| Formula | Case | Method | Remark | Result |
|---|---|---|---|---|
| interstitial C at the asymmetric 40.5° grain boundary (5 -14 3)/(-5 -13 6) (Σ23) in bcc Mo | site ranked 17 of 82 from the most stable by a learned potential, 0.66 solute atoms per nm² | r²SCAN + Landauer transport | this method missed its lab check on pure metals' clean boundaries | change in specific resistance relative to the clean grain boundary 0.066 fΩ m²; RA 0.994 fΩ m²; mean electron reflectivity seen from the (5 -14 3) grain 55.1 %; mean electron reflectivity seen from the (-5 -13 6) grain 54.4 %; G/A (Landauer) 0.5510 ×10¹⁵ S/m² |
| B solute at the fcc Rh Σ3 (111)[1-10] STGB (coherent twin) | interstitial, 3.2 solute atoms/nm² | LAK + Landauer transport | the same calculation in r2SCAN missed its lab check on pure metals' clean boundaries; the solute hardly binds there; the solute's site lies off the boundary plane; may not be converged | change in specific resistance relative to the clean grain boundary 0.0751 fΩ m²; RA 0.142 fΩ m²; mean electron reflection probability 24.1 %; G/A (Landauer) 1.695 ×10¹⁵ S/m² |
| C at the asymmetric 104° grain boundary (2 -3 5)/(-1 0 -1) in MnP-type NiSi | minimum-energy arrangement found, solute density 3.16 atoms nm⁻² | PBEsol + Landauer transport | the same calculation in r2SCAN missed its lab check on pure metals' clean boundaries; the solute changed the boundary's structure; a lower structure may exist; may depend on the cell's size; may not be converged | change in specific resistance relative to the clean grain boundary 0.33 fΩ m²; RA 2.18 fΩ m²; mean electron reflectivity seen from the (2 -3 5) grain 55.2 %; mean electron reflectivity seen from the (-1 0 -1) grain 58.6 %; G/A (Landauer) 0.2615 ×10¹⁵ S/m² |
| CsCl-type NiAl Σ3 (112)[1-10] symmetric tilt boundary with S replacing Ni | 1.24 at/nm² of solute | LAK + Landauer transport | the same calculation in r2SCAN missed its lab check on pure metals' clean boundaries; may not be converged | change in specific resistance relative to the clean grain boundary 0.255 fΩ m²; RA 0.561 fΩ m²; mean electron reflection probability 37.0 %; G/A (Landauer) 0.6592 ×10¹⁵ S/m² |